Computed values

Formula & Symmetry & Method & Result \\
\hline
rhombohedral SnNa3K3I8 & R-3m & r2SCAN+rVV10 & dNN(Sn–I) 3.21 angstrom; dNN(Na–I) 3.22 angstrom; dNN(K–I) 3.46 angstrom \\
orthorhombic PtLu3 & Pnma & r²SCAN & dNN(Lu–Pt) 2.74 angstrom \\
tetragonal NpOBr & P4/nmm & r2SCAN+rVV10 & dNN(Np–O) 2.34 angstrom; dNN(Np–Br) 3.22 angstrom \\
tetragonal FeWTi2 & P4/mmm & r²SCAN & dNN(Ti–Fe) 2.64 angstrom; dNN(Ti–W) 2.72 angstrom \\
rhombohedral Y3La5S8 & R-3m & r²SCAN & dNN(Y–S) 2.79 angstrom; dNN(La–S) 2.88 angstrom \\
cubic ZnAuPdZr & F-43m & r²SCAN & dNN(Pd–Zn) 2.81 angstrom; dNN(Zr–Au) 2.81 angstrom \\
orthorhombic TaGdO4 & Cmc21 & r²SCAN & dNN(Ta–O) 1.88 angstrom; dNN(Gd–O) 2.26 angstrom \\
orthorhombic Sn2NiCa & Cmcm & r²SCAN & dNN(Ni–Sn) 2.66 angstrom; dNN(Ca–Ni) 3.04 angstrom \\
triclinic Pd13Sb2 & P-1 & r²SCAN & dNN(Pd–Sb) 2.68 angstrom; distance between nearest palladium atoms 2.75 angstrom \\
rhombohedral Ca3As2 & R-3c & r2SCAN+rVV10 & dNN(Ca–As) 2.89 angstrom \\
cubic Pu2AgS4 & Fd-3m & r2SCAN+rVV10 & dNN(Ag–S) 2.61 angstrom; dNN(Pu–S) 2.73 angstrom \\
tetragonal ZnRh9Ti2 & P4/mmm & r²SCAN & dNN(Ti–Rh) 2.66 angstrom; distance between nearest rhodium atoms 2.69 angstrom; dNN(Rh–Zn) 2.69 angstrom \\